First-principles data

Crystal, Symmetry, Theory, Result
triclinic HfFe8Mn7La8Ca8O48, "P1, No. 1", r2SCAN+U, shear modulus 94 GPa; Young's modulus 240 GPa
rhombohedral SnAuLi6, "R-3m, No. 166", r2SCAN+rVV10, density 4.51 g/cm³; energy above competing phases 15 meV/atom; cohesive energy 2.52 eV/atom; states at Fermi level 0.25 per eV per atom